Simulation summary

We ran PBEsol+SOC on Co2Cu7 (#162) and found that its magnetic moment is 0.32 Bohr magnetons per atom.

When RuRhCo2Al4 (I4/mmm) is calculated with PET-OMat-S (machine-learned potential), the atomic volume is 12.6 A^3/atom.

When CO2-III (at 2 GPa) is calculated with TASK, the average electron effective mass is 1.60 m0.

We ran r2SCAN+rVV10 on Cs4MgCdPb2 (#12) and found that its calculated Eg (direct) is 0.423 eV.